SnAu2Ba (space group P6_3/mmc, #194), In at the Sn position (In(Sn)), 1 out of 8 by HSE06 -> substitution energy 0.0 eV
MgNi2In (space group P4/mmm), Li substituting for Mg, 1 in 8 by r²SCAN+SOC -> substitution energy 0.4 eV
(1 0 0)-oriented Ir3MoTi4 surface (space group I4/mmm, #139), film 4.4 angstroms in thickness by r2SCAN -> work function 4.3 eV
(0 1 0)-oriented GaSc3N4 surface (space group C2/m, #12), film 6.2 angstroms in thickness by r2SCAN -> electron affinity 2.2 eV